{"formula": "Si(110) covered with hydrogen except at the reacting site", "case": "band of the scissor of SiH2 bonded to Cl and Si (one mode per cell) at the reacting site before the step SiH2Cl* → SiH* + HCl(g) (at two bonded surface atoms (Si-SiH2Cl and Si-H)), 1.3 nm² cell", "xc": "r2SCAN+rVV10", "harmonic wavenumber [cm-1]": 926, "harmonic wavenumber with D in place of H [cm-1]": 670}
{"formula": "(101) surface of α-cristobalite SiO2 with 4.9 Q³ silanols/nm²", "case": "band of the bend of OH bonded to Si (mixed with the motion of the slab's own bonds; the higher in wavenumber of 2 such; 3 modes per cell) at the reacting site before the step Mo(CO)6 → Mo(CO)5* + CO, 1.6 nm² cell", "xc": "GGA-PBEsol", "remark": "such values missed their lab check in r2SCAN+rVV10", "harmonic wavenumber (intensity-weighted mean) [cm-1]": 975}